DFT results

Al (P-62m)
functional: DFT-r2SCAN
resistivity–mean free path product along the worst axis: 6.79 ×10⁻¹⁶ Ω m²

orthorhombic LaCoNb2N4 (Cmcm)
functional: DFT-r2SCAN
resistivity–mean free path product along the worst axis: 446 ×10⁻¹⁶ Ω m²